Relaxed structures from a DFT study of a regular N atom (as a self-trapping site) near the interface of SiO2 on Si3N4

They can include metastable forms and reference structures, such as a clean host or a free molecule. Learned potentials proposed many of the starting structures, and made any amorphous part.

A periodic cell (H11N81O75Si97, charge +1, net moment 1 μB), relaxed in HSE06:
264
Lattice="11.3 0 0 0 11.3 0 0.0291 0.0511 25.4063" pbc="T T T"
O 6.302 10.144 0.142
Si 6.866 8.624 0.243
Si 3.214 9.729 0.307
O 10.498 10.585 0.329
O 9.007 5.895 0.365
N 1.793 6.474 0.352
N 10.719 7.87 0.44
Si 9.634 2.254 0.696
O 4.994 5.922 0.796
N 4.191 8.368 0.814
N 1.677 9.266 0.883
O 11.08 2.951 0.962
Si 1.154 2.031 1.064
Si 6.127 4.799 1.08
N 3.776 11.144 1.092
N 8.297 3.093 1.293
Si 3.48 3.838 1.331
Si 5.508 10.909 1.284
Si 10.009 6.615 1.406
N 6.267 1.035 1.626
O 2.552 2.553 1.691
N 5.089 3.515 1.729
N 9.268 0.874 1.835
N 6.623 7.964 1.832
Si 10.623 11.128 1.882
N 11.206 5.512 2.009
Si 1.525 6.136 1.97
Si 7.776 1.595 2.076
N 0.682 0.883 2.217
N 2.719 4.971 2.347
N 7.109 5.282 2.43
Si 5.03 8.418 2.371
Si 1.302 9.193 2.574
Si 5.52 2.158 2.721
Si 8.032 3.892 2.797
N 5.203 10.055 2.804
Si 7.392 6.921 2.946
N 9.147 7.105 2.898
H 10.274 9.056 2.936
N 10.984 9.776 2.862
Si 3.756 11.017 2.88
N 1.473 7.545 3.087
N 7.076 2.545 3.415
Si 10.979 4.613 3.451
H 3.614 6.896 3.468
N 2.384 10.18 3.517
N 4.305 1.264 3.633
N 0.874 3.421 3.747
N 9.489 3.845 3.735
N 4.397 7.489 3.69
Si 0.708 1.691 3.82
Si 2.376 4.236 3.846
H 9.725 1.853 4.073
N 10.465 1.281 4.446
Si 9.648 6.708 4.527
N 11.154 5.99 4.649
N 6.821 7.372 4.58
N 2.401 5.656 4.743
Si 1.334 6.911 4.722
N 1.953 1.136 4.909
N 3.429 3.519 4.996
Si 3.517 1.856 5.089
N 8.431 5.544 5.114
Si 1.89 10.711 5.092
H 7.42 2.453 5.18
Si 5.239 7.204 5.15
Si 9.028 4.011 5.445
N 0.324 10.403 5.677
Si 10.277 0.295 5.761
N 9.258 7.765 5.848
N 8.059 2.701 5.95
Si 7.777 6.835 5.917
Si 3.306 4.978 5.956
N 4.858 5.666 6.025
N 1.855 7.681 6.221
H 10.841 4.994 6.349
N 3.056 10.132 6.256
N 8.919 10.669 6.269
H 5.565 10.666 6.377
N 10.169 4.297 6.648
N 5.062 8.273 6.553
N 4.169 1.519 6.678
Si 3.352 8.505 6.793
Si 9.284 9.069 6.886
Si 4.295 11.115 6.935
N 10.719 0.841 7.306
N 2.298 5.149 7.389
Si 5.784 5.267 7.426
N 6.996 6.545 7.398
Si 0.339 10.63 7.376
Si 7.461 2.486 7.53
N 6.047 3.531 7.638
Si 1.837 6.777 7.744
N 7.691 9.157 7.741
Si 7.983 10.887 7.738
Si 6.325 8.127 7.845
N 6.794 0.862 7.904
N 10.749 9.279 7.957
N 1.62 0.223 8.146
Si 4.676 2.522 8.06
Si 10.238 3.807 8.24
N 0.573 3.159 8.276
N 3.174 7.674 8.327
Si 0.506 1.499 8.385
N 8.912 2.726 8.5
Si 1.944 4.056 8.64
N 4.232 10.84 8.675
N 3.243 3.038 8.895
N 4.904 5.517 8.859
N 0.59 6.941 8.947
Si 5.681 0.36 9.22
N 8.874 11.176 9.183
Si 0.237 8.591 9.293
Si 4.306 7.003 9.44
Si 2.616 10.908 9.36
N 5.622 8.136 9.462
Si 9.38 1.478 9.578
N 10.222 4.852 9.598
H 5.329 4.998 9.618
N 5.115 1.852 9.699
N 1.713 9.528 9.836
N 11.076 1.27 9.958
H 9.361 4.863 10.123
N 1.71 4.818 10.174
Si 0.247 5.736 10.21
N 6.472 10.642 10.287
Si 3.639 2.344 10.432
N 2.396 1.008 10.621
Si 8.052 11.178 10.677
Si 5.881 9.129 10.839
N 10.931 8.704 10.897
N 8.425 1.582 10.978
N 3.871 6.488 11.034
H 8.819 7.077 11.022
Si 0.556 0.858 11.386
Si 2.93 5.032 11.357
Si 1.212 9.206 11.442
N 3.683 3.482 11.725
N 11.176 6.267 11.837
Si 9.986 7.559 11.772
O 7.063 8.747 11.916
N 4.483 9.173 11.904
N 1.033 10.71 12.226
N 8.71 10.766 12.23
Si 3.785 7.635 12.317
N 2.057 8.019 12.385
Si 9.051 1.179 12.496
N 10.762 1.587 12.6
O 2.235 5.423 12.78
O 5.612 4.74 12.941
Si 1.161 6.628 12.933
Si 7.449 9.935 13.004
N 6.103 11.064 13.022
Si 4.539 3.546 13.283
N 9.613 8.18 13.32
Si 4.637 10.238 13.311
H 10.198 8.976 13.549
O 3.298 11.149 13.484
O 5.399 2.234 13.591
O 8.027 1.654 13.674
N 4.67 7.056 13.746
Si 1.746 10.763 13.791
Si 6.026 5.967 13.918
O 7.468 6.758 13.881
Si 6.503 1.142 13.962
Si 0.11 1.885 14.141
O 1.182 3.08 14.189
O 0.842 6.911 14.502
Si 8.417 7.943 14.526
O 0.927 0.563 14.591
O 3.59 3.741 14.616
O 1.556 9.434 14.644
N 7.571 9.443 14.65
N 4.853 9.547 14.889
O 10.244 2.144 15.195
Si 4.528 7.918 15.242
O 6.212 5.166 15.32
Si 2.235 3.292 15.426
O 6.389 0.526 15.467
Si 1.545 8.039 15.454
Si 6.287 10.189 15.64
O 3.058 7.628 15.819
O 9.122 7.765 15.96
O 2.411 1.872 16.236
O 5.647 7.401 16.316
O 1.523 4.37 16.448
Si 6.342 5.97 16.716
Si 10.235 1.988 16.802
O 10.514 5.809 16.831
O 0.828 8.273 16.865
O 8.748 1.547 17.165
Si 9.308 6.798 17.242
O 6.145 9.963 17.243
O 0.089 0.971 17.264
O 7.833 6.107 17.331
Si 1.693 0.905 17.385
Si 0.208 4.671 17.401
O 10.571 3.375 17.509
O 1.97 10.586 17.489
O 5.478 5.127 17.74
Si 1.22 9.264 18.105
O 4.689 2.797 18.381
Si 7.973 1.787 18.554
O 7.279 3.25 18.593
Si 5.833 10.771 18.626
O 6.838 0.698 18.7
O 2.272 1.587 18.732
Si 5.807 3.913 18.741
O 9.666 7.519 18.657
O 11.093 9.703 18.735
O 4.381 0.168 18.764
O 0.593 5.079 18.896
Si 3.836 1.649 19.141
O 2.095 8.401 19.185
Si 9.979 8.851 19.551
O 9.05 1.493 19.71
O 8.559 9.574 19.779
O 6.035 9.837 19.936
O 5.742 4.635 20.175
O 3.836 6.571 20.213
Si 0.739 4.968 20.5
Si 2.503 7.473 20.476
O 3.927 2.112 20.681
O 1.844 3.812 20.729
O 1.311 6.441 20.911
Si 7.369 9.842 20.862
Si 4.839 5.619 21.083
O 10.607 8.751 21.054
Si 8.966 0.989 21.246
O 10.655 4.544 21.286
Si 3.137 3.246 21.515
O 7.663 11.326 21.495
O 10.233 0.061 21.615
O 2.864 8.46 21.718
O 8.962 2.407 22.03
O 3.996 4.545 21.962
O 5.792 6.537 21.981
O 7.266 8.712 22.016
Si 10.834 9.959 22.142
O 1.109 10.266 22.378
Si 10.04 3.551 22.454
O 2.661 2.465 22.821
Si 6.809 7.402 22.877
O 11.282 2.686 22.999
Si 2.18 9.208 22.966
O 8.087 6.486 23.283
O 10.123 9.458 23.502
Si 1.403 2.944 23.679
O 9.324 4.327 23.688
O 1.448 4.621 23.752
O 1.271 8.148 23.798
O 3.671 6.546 24.014
O 3.213 9.826 24.066
Si 8.33 5.36 24.433
N 6.11 7.783 24.397
Si 2.535 5.505 24.584
H 9.55 1.819 24.732
O 1.497 1.896 24.914
O 6.921 4.764 25.023
Si 4.703 7.164 25.136
Si 9.955 9.267 25.09
O 3.346 4.239 25.192
Si 1.073 7.991 25.386
O 8.44 8.883 25.37

A periodic cell (H11N81O75Si97), relaxed in r2SCAN:
264
Lattice="11.3 0 0 0 11.3 0 0.0291 0.0511 25.4063" pbc="T T T"
O 6.33 10.147 0.112
Si 6.891 8.624 0.237
N 1.816 6.483 0.324
Si 3.235 9.74 0.278
O 10.516 10.602 0.302
O 9.02 5.916 0.352
N 10.74 7.878 0.405
Si 9.649 2.272 0.668
O 5.006 5.934 0.776
N 4.203 8.377 0.795
N 1.69 9.283 0.841
O 11.102 2.97 0.906
Si 1.168 2.037 1.032
N 3.801 11.166 1.038
Si 6.147 4.82 1.067
Si 5.534 10.924 1.248
N 8.317 3.114 1.265
Si 3.496 3.851 1.31
Si 10.025 6.639 1.397
N 6.288 1.054 1.585
O 2.57 2.559 1.645
N 5.107 3.532 1.701
N 9.284 0.887 1.813
N 6.646 7.975 1.824
Si 1.549 6.149 1.948
Si 10.639 11.142 1.862
N 11.226 5.527 1.977
Si 7.794 1.612 2.054
N 0.691 0.905 2.192
N 2.742 4.982 2.333
N 7.136 5.298 2.409
Si 5.048 8.424 2.365
Si 1.323 9.204 2.541
Si 5.54 2.175 2.691
Si 8.062 3.909 2.784
N 11.002 9.787 2.837
N 5.217 10.073 2.766
Si 3.772 11.044 2.829
N 9.172 7.151 2.876
H 10.289 9.068 2.917
Si 7.415 6.937 2.962
N 1.502 7.561 3.057
N 7.093 2.559 3.39
Si 10.998 4.636 3.429
H 3.665 6.871 3.441
N 2.4 10.212 3.453
N 4.307 1.295 3.578
N 0.903 3.448 3.723
N 9.528 3.828 3.7
N 4.433 7.481 3.675
Si 0.732 1.721 3.798
Si 2.405 4.264 3.852
H 9.737 1.832 4.091
N 10.508 1.288 4.447
Si 9.664 6.75 4.521
N 11.176 6.022 4.613
N 6.857 7.362 4.594
N 2.432 5.687 4.738
Si 1.353 6.935 4.709
N 1.974 1.154 4.873
N 3.437 3.529 5.012
N 8.485 5.566 5.032
Si 1.948 10.727 5.05
Si 3.54 1.864 5.064
H 7.412 2.521 5.201
Si 5.277 7.178 5.153
Si 9.064 4.049 5.418
H 5.642 10.835 5.474
N 0.407 10.384 5.672
Si 10.375 0.284 5.753
N 8.068 2.781 5.947
N 9.271 7.758 5.867
Si 3.328 5.006 5.969
N 4.873 5.67 6.044
Si 7.79 6.764 5.978
N 1.837 7.72 6.212
N 3.143 10.158 6.154
N 9.011 10.682 6.242
H 10.91 4.993 6.329
N 5.046 8.305 6.467
Si 4.622 11.011 6.517
N 4.255 1.425 6.592
N 10.223 4.304 6.615
Si 3.339 8.549 6.758
Si 9.261 9.066 6.882
N 10.822 0.819 7.307
N 2.279 5.188 7.373
N 7.118 6.356 7.416
Si 0.418 10.597 7.373
Si 7.49 2.548 7.533
Si 5.843 5.271 7.46
N 6.017 3.48 7.704
Si 1.844 6.814 7.743
N 7.684 9.263 7.719
Si 8.118 10.967 7.713
N 6.941 0.92 7.851
Si 6.021 8.793 7.873
Si 4.639 2.425 7.996
N 10.769 9.284 7.968
N 5.088 10.34 8.038
N 1.707 0.205 8.195
Si 10.281 3.82 8.212
N 0.608 3.163 8.269
N 3.182 7.724 8.313
Si 0.544 1.512 8.422
N 8.963 2.744 8.492
Si 1.986 4.072 8.616
N 3.272 3.054 8.842
N 4.877 5.526 8.854
Si 5.822 0.208 9.027
N 0.608 6.944 8.975
N 8.931 11.214 9.216
Si 0.167 8.554 9.325
Si 4.34 7.025 9.423
N 4.848 1.467 9.503
N 5.611 8.179 9.511
Si 9.39 1.532 9.625
N 10.252 4.842 9.586
H 5.254 4.978 9.618
Si 2.238 11.01 9.68
H 9.328 5.054 9.937
N 11.087 1.308 10.004
N 1.621 9.501 9.956
N 1.727 4.801 10.166
Si 0.269 5.71 10.218
N 6.501 10.645 10.319
Si 3.546 2.239 10.362
Si 8.068 11.187 10.687
N 2.317 1.02 10.797
N 10.828 8.637 10.919
Si 5.863 9.148 10.884
N 8.409 1.609 11.011
N 3.86 6.514 11.028
H 8.753 6.947 11.122
Si 2.969 5.015 11.32
Si 0.528 0.894 11.473
N 3.728 3.442 11.648
Si 1.071 9.164 11.555
Si 9.937 7.465 11.818
N 11.171 6.209 11.861
N 4.441 9.2 11.943
O 7.021 8.746 11.988
Si 3.749 7.649 12.317
N 0.858 10.662 12.322
N 8.683 10.78 12.268
N 2.003 7.989 12.428
Si 9.016 1.195 12.535
N 10.714 1.624 12.658
O 2.262 5.375 12.761
O 5.587 4.749 12.927
Si 1.162 6.554 12.953
Si 7.411 9.958 13.036
N 6.056 11.078 13.072
Si 4.521 3.534 13.239
N 9.606 8.129 13.359
Si 4.576 10.256 13.35
H 10.182 8.945 13.544
O 5.391 2.249 13.625
O 3.204 11.118 13.556
O 8.007 1.652 13.737
N 4.637 7.062 13.76
Si 1.644 10.735 13.843
Si 5.987 5.967 13.921
O 7.436 6.757 13.923
Si 6.474 1.148 14.01
Si 0.083 1.902 14.185
O 1.204 3.054 14.169
O 0.848 6.818 14.535
O 3.585 3.747 14.598
Si 8.393 7.945 14.553
O 0.846 0.551 14.664
O 1.46 9.395 14.694
N 7.558 9.454 14.681
N 4.824 9.556 14.93
O 10.26 2.263 15.259
O 6.167 5.154 15.326
Si 4.503 7.921 15.257
Si 2.244 3.278 15.412
O 6.359 0.532 15.521
Si 1.51 7.984 15.473
Si 6.268 10.187 15.669
O 3.037 7.623 15.848
O 9.099 7.77 15.994
O 2.422 1.855 16.23
O 5.627 7.401 16.334
O 1.501 4.336 16.447
Si 6.315 5.964 16.716
O 10.477 5.765 16.827
Si 10.238 2.009 16.853
O 0.796 8.203 16.895
O 8.742 1.547 17.165
O 0.08 0.962 17.278
O 7.809 6.084 17.339
Si 9.288 6.774 17.252
O 6.154 9.941 17.276
Si 1.688 0.885 17.368
Si 0.205 4.663 17.42
O 1.957 10.559 17.461
O 10.585 3.36 17.638
O 5.446 5.133 17.753
Si 1.208 9.239 18.093
O 4.68 2.783 18.351
Si 7.961 1.788 18.551
O 7.269 3.253 18.577
Si 5.828 10.763 18.643
O 6.822 0.703 18.721
O 2.26 1.565 18.725
Si 5.791 3.905 18.731
O 9.662 7.49 18.671
O 11.083 9.697 18.719
O 4.368 0.15 18.763
O 0.623 5.149 18.888
Si 3.827 1.639 19.123
O 2.096 8.398 19.184
Si 9.976 8.84 19.541
O 9.051 1.499 19.699
O 8.559 9.578 19.763
O 6.031 9.842 19.964
O 5.737 4.606 20.179
O 3.849 6.561 20.191
Si 0.755 4.987 20.494
Si 2.522 7.473 20.469
O 3.939 2.12 20.659
O 1.855 3.817 20.698
O 1.333 6.449 20.942
Si 7.383 9.845 20.866
O 10.614 8.744 21.041
Si 4.847 5.616 21.078
Si 8.983 0.996 21.237
O 10.665 4.554 21.269
Si 3.144 3.252 21.497
O 7.683 11.329 21.498
O 10.26 0.069 21.583
O 2.912 8.466 21.697
O 8.97 2.416 22.02
O 3.993 4.554 21.966
O 5.811 6.54 21.962
O 7.298 8.711 22.015
Si 10.856 9.964 22.118
O 1.137 10.266 22.337
Si 10.056 3.557 22.443
O 2.671 2.458 22.796
Si 6.83 7.4 22.871
Si 2.208 9.211 22.938
O 11.299 2.679 22.963
O 8.115 6.485 23.258
O 10.144 9.475 23.478
Si 1.415 2.938 23.66
O 9.355 4.331 23.686
O 1.459 4.622 23.722
O 1.291 8.147 23.759
O 3.69 6.554 23.979
O 3.243 9.831 24.031
Si 8.352 5.369 24.426
N 6.13 7.784 24.384
Si 2.55 5.512 24.554
H 9.555 1.823 24.707
O 1.508 1.874 24.88
O 6.933 4.779 24.997
Si 4.714 7.175 25.117
Si 9.977 9.278 25.07
O 3.363 4.248 25.165
O 8.462 8.882 25.335
Si 1.092 7.998 25.354
